When neutral V_Ba (next to 1 Ag and 2 Au) in Ba8Au5Ag in I-4, tetragonal (28 atoms per supercell) is calculated with r2SCAN, the mean outward shift of the defect site's first shell of neighbours is 0.301 Å and the largest shift of a host atom is 0.713 Å.

We ran WC on ZrAuAl2 in P4/mmm, tetragonal and found that its density of states within about 0.4 eV of the Fermi level is 0.402 states/eV per atom.

When a (100) film of Rb2PBr5 (ca. 12 Å thick, in the ordered crystal's own setting, outermost Br sites occupied by Cl) is calculated with r2SCAN, the ionization energy is 5.67 eV.

We ran LDA on YSb4Te7 in P-3m1, trigonal and found that its density of states within about 0.4 eV of the Fermi level is 0.414 states/eV per atom.

We ran r2SCAN+SOC on a neutral Si interstitial in Zr2Pt3PdSi4 in P-4m2 (40-atom cell, from the pure elements) (remark: doubtful: it includes the strain energy of another functional's geometry) and found that its formation energy is 3.47 eV.

When the (100) CoCu8 surface in I4/mmm, tetragonal (d_slab = 11.3 Å) is calculated with PBEsol, the surface energy is 1.98 J/m2.

When a neutral B vacancy (site 2 of 2) in Ga2BP3 in P3m1 (48-atom cell, from the pure elements) is calculated with MS1 (remark: doubtful: it includes the strain energy of another functional's geometry), the formation energy is 2.41 eV.

We ran r2SCAN+D3(BJ) on a sheet of Sb2SeTe2 in C2/m, monoclinic (number of layers: 1) and found that its ionization energy is 5.20 eV.